| formula | space group | theory | result |
|---|---|---|---|
| SrYBS4 | P21/m | r²SCAN | calculated density 3.57 g/cm3 |
| tetragonal HfTiCu2Si4 | P4mm | r²SCAN | Hf 5d PDOS at EF (states/eV/Hf atom) 0.75; Ti 3d PDOS at EF (states/eV/Ti atom) 0.97; Cu 3d PDOS at EF (states/eV/Cu atom) 0.14; Si 3p PDOS at EF (states/eV/Si atom) 0.24 |
| tetragonal V5Sb4 | I4/m | r²SCAN | theoretical VBM–CBM gap 0.00 eV |
| trigonal Cs3KZn2Br8 | P-3m1 | HSE | theoretical minimum direct band gap 5.14 eV; theoretical band gap in the presence of spin-orbit coupling 4.97 eV; theoretical min. direct gap (incl. SOC) 4.97 eV |
| CsRbSr2Bi2 | P4mm | r²SCAN+rVV10 | average volume of cesium atoms by Bader partitioning 47.0 Å^3; average volume of rubidium atoms by Bader partitioning 37.0 Å^3; average volume of strontium atoms by Bader partitioning 24.2 Å^3; average volume of bismuth atoms by Bader partitioning 75.9 Å^3 |
| trigonal Na3RhCl6 | P-31c | r²SCAN shifted to the HSE06 gap | long-wavelength refractive index 1.77; high-frequency dielectric constant 3.13; index of refraction at 589 nm 1.82; birefringence in the long-wavelength limit 0.018; birefringence (λ = 589 nm) 0.022; reciprocal dispersive power 22 |
| C20H20Cl2MnN4O2 | P-1 | r²SCAN+rVV10 | K/μ 2.86; longitudinal sound velocity vL 3.82 km s⁻¹; shear wave velocity 1.86 km s⁻¹; mean sound velocity vm 2.09 km s⁻¹; TD 292 K; minimum lattice thermal conductivity 0.92 W/(m K) |
| tetragonal Ti4MoPd3 | P4/mmm | r²SCAN | volume scaling exponent of the magnetic moment 2.67; bulk modulus of elasticity 162 GPa |
| BaMg4Au | Pmma | r²SCAN | reflectance at 450 nm 64 %; reflectance at 550 nm 67 %; reflectance at 633 nm 67 %; reflectance at 650 nm 67 % |
| orthorhombic Y7Pt2Se2 | Imm2 | r²SCAN | N(EF) including spin-orbit coupling 0.70 per eV per atom |
| triclinic AcNpO4(OH)2 | P-1 | r²SCAN | zz component of the Ac electric-field-gradient tensor in its principal axis system -33.4 ×10²¹ V/m²; actinium electric field gradient (EFG) asymmetry parameter 0.85; zz component of the Np electric-field-gradient tensor in its principal axis system -65.3 ×10²¹ V/m²; neptunium electric field gradient (EFG) asymmetry parameter 0.73; zz component of the H electric-field-gradient tensor in its principal axis system 3.68 ×10²¹ V/m²; hydrogen electric field gradient (EFG) asymmetry parameter 0.06 |
| tetragonal ZrTiCu2Ge4 | P4mm | r²SCAN | mean Bader effective charge QB of Zr 1.51 e; mean Bader effective charge QB of Ti 1.35 e; mean Bader effective charge QB of Cu -0.16 e; mean Bader effective charge QB of Ge -0.64 e |
| monoclinic W3MoAl | C2/m | r²SCAN | absorption cross section per unit volume of a small sphere in water from 400 to 700 nm 8.0 μm²/μm³; absorption cross section per unit volume of a small sphere in water from 700 to 1350 nm 3.2 μm²/μm³ |
| Y3PdAg2 | P4/mmm | r²SCAN | lightness in the CIE L*a*b* color space 71; CIE 1976 a* coordinate 4; color parameter b* 12; C* 13 |
| tetragonal MnSnO4 | I41md | r²SCAN+U | conduction-band effective mass 1.10 mₑ |
| orthorhombic Fe5O4F8 | Cmmm | r²SCAN+U | n-type DOS effective mass 2.6 mₑ; electron effective density of states (Nc) at 300 K 1e+20 per cm³; spacing of the two lowest conduction bands in the spin channel of the CBM 1.71 eV; energy separation to the opposite-spin conduction band minimum 1.30 eV; hole effective mass mp* 1.6 mₑ; hole DOS mass mdh 3.4 mₑ |